Within detailed balance with unit sticking on r2SCAN+rVV10//rev-vdW-DF2, Al(hfac)Cl2 adsorbed on Al-terminated θ-CuAl2(001) (hfac: hexafluoroacetylacetonate) (remark: the same calculation in rev-vdW-DF2 missed its lab check on binding energies) is found to have a log10 of the thermal desorption rate constant k_des in s⁻¹ at 200 °C of -9.6, a log10 of the thermal desorption rate constant k_des in s⁻¹ at 300 °C of -4.7 and a log10 of the thermal desorption rate constant k_des in s⁻¹ at 400 °C of -1.2.
Within detailed balance with unit sticking on rev-vdW-DF2, Si2H6 adsorbed on Si/Ti-terminated C54-TiSi2(131) (axes a < b < c) (remark: this method missed its lab check on binding energies) is found to have a log10 of the thermal desorption rate constant k_des in s⁻¹ at 200 °C of -1.3, a log10 of the thermal desorption rate constant k_des in s⁻¹ at 300 °C of 1.8 and a log10 of the thermal desorption rate constant k_des in s⁻¹ at 400 °C of 4.0.